Calculations on slip by 1/2[1-10] on (111) in CoSi2 in Fm-3m (between atomic planes 1.49 Å apart, under 2% compressive biaxial strain in the plane) with RPBE on r2SCAN geometries (remark: not checked against measurements) yield an unstable stacking fault energy γ_usf with in-plane relaxation also allowed of 1508 mJ/m².
Calculations on shear displacement of 1/3[1-100] across the (0001) slip plane in Ti in P6_3/mmc (εzz = +3% (z ∥ plane normal), enthalpy at the corresponding fixed σzz) with PBEsol on r2SCAN geometries (remark: not checked against measurements; the true top may lie between two points) yield a γ_usf with in-plane atomic positions held fixed and relaxation along the plane normal of 375 mJ/m² and a γ-surface energy at the full slip vector, atoms relaxed only perpendicular to the slip plane of 291 mJ/m².